First-principles data

compound, symmetry, case, functional, remark, E_vac − E_F [eV]
Nb2Mo2CN3 (110) surface, "P2/m, No. 10", d_slab = 12.7 Å, DFT-PBEsol, -, 3.7
NiAu2Zn2, C2/m, "(001) surface, 15.9 Å film", DFT-PBEsol, -, 4.4
intermetallic Nb2Au, -, "thin film exposing the (100) face, approximately 8 Å thick, with Ta on the outermost Nb sites", DFT-r2SCAN, -, 3.8
ordered W0.4Mo0.6Se2, -, "Ta-for-Mo substitution (site 3 of 3) in a sheet, dopant: Ta, 11.1%", OFR2, -, 5.3
intermetallic Ag6Al (101) surface, "I4/mmm, No. 139", d_slab = 8.7 Å, DFT-PBEsol, -, 4.3
intermetallic VIr3In2 (101) surface, "P4/mmm, No. 123", d_slab = 5.6 Å, DFT-PBEsol, -, 4.4
scandium tin bismuth nitride Sc4SnBiN2, "P-6m2, No. 187", "(11-20) surface, d_slab = 6.6 Å", DFT-PBEsol, -, 3.3
tungsten titanium vanadium carbide WTi2VC4, -, "thin film exposing the (11-20) face, approximately 8 Å thick, with Hf on the outermost Ti sites", DFT (LDA), -, 3.9
manganese germanide Mn2Ge, "I4/mmm, No. 139", "(100) surface, d_slab = 8.8 Å", DFT-HSE06, -, 4.0
intermetallic Mg3Y3Zn2Al, -, "thin film exposing the (10-10) face, approximately 13 Å thick, indexed in the unit cell of the ordered structure", DFT-PBEsol, "doubtful: the cells may differ in a second way, such as a distortion that only some of them made, so their differences needn't come from the stated change", 3.2
intermetallic Au5Cu (10-10) surface, "P-62m, No. 189", d_slab = 12.7 Å, HSEsol, doubtful, 5.0
Rb3O4F (100) surface, "I4/mmm, No. 139", d_slab = 6.1 Å, DFT-PBEsol, -, 3.6
ZrPo (10-10) surface, "P6_3/mmc, No. 194", d_slab = 13.0 Å, DFT-PBEsol, -, 3.6
TiPd, -, "(100) film, about 11 Å thick, with Pt for the outermost Pd", MS-B86bl, -, 3.9
intermetallic BaPt2In (11-20) surface, "R-3m, No. 166", d_slab = 6.9 Å, AM05, -, 3.3
intermetallic Sr6ZnBi2 (10-10) surface, "P-62m, No. 189", d_slab = 22.9 Å, HSE12, -, 2.5
intermetallic NiCuAl (001) surface, "Cmcm, No. 63", d_slab = 3.8 Å, HSE12s, -, 4.6
intermetallic MgPd3Cu2, -, "thin film exposing the (10-10) face, parent-cubic {211} orientation, thickness of about 7 Å, with replacement of the outermost copper by nickel", DFT-r2SCAN, doubtful: the cell isn't fully relaxed, 4.5
intermetallic Ru3Ga2Al, -, "thin film exposing the (010) face, parent-cubic {110} orientation, thickness of about 13 Å, with replacement of the outermost gallium by silicon", HISS, -, 4.8
Ru3RhCo3, R3m, "(11-20) surface, 6.5 Å film", DFT-PBEsol, -, 4.6
LiCeCu2P2, P-3m1, "(11-20) surface, 5.9 Å film", PBEsol+SOC, -, 3.6
GaAl3N3Sb, -, "neutral Al vacancy (site 3 of 3) in a sheet, cell size N_atoms = 32", DFT-HSE06, doubtful, 4.6
intermetallic Y3Cu2Zn4, -, "thin film exposing the (001) face, thickness: approx. 8 Å, indexing: ordered cell, substitution: Sc for outermost Y", HSE12s, -, 3.6
intermetallic ScTiNi2 (110) surface, "P4/mmm, No. 123", d_slab = 4.3 Å, BEEF-vdW, -, 3.7